DD-PBE0 on HSE06 geometries gives gallium incorporated on the silicon sublattice complexed with interstitial carbon in 4H-SiC (4H polytype, charge 0, spin 1/2, on the quasi-cubic site of Si, about Cs symmetry, nucleus: Si with 5 C at 1.84 to 1.98 Å, 1.97 Å from the atom with the most spin) (remark: the isotropic part lacks core polarization) a Fermi-contact hyperfine coupling a for silicon-29 of 28.9 MHz and a ²⁹Si anisotropic HFCC A_aniso (A∥ = A_iso + 2A_aniso) of 1.69 MHz.